Tl(101̄0)/1L MoSSe (S side down) contact by r2SCAN+rVV10 => unrelaxed work of adhesion 0.468 J/m2, interlayer distance 2.895 angstrom, contact work function 3.649 eV, VL shift on addition of the two-dimensional layer 0.252 eV